Computed values

r²SCAN run on Rb2Pd3Se4 in Fddd, no. 70, +0.5% uniaxial strain parallel to [010] finished: volume = 27.5 Å³ per atom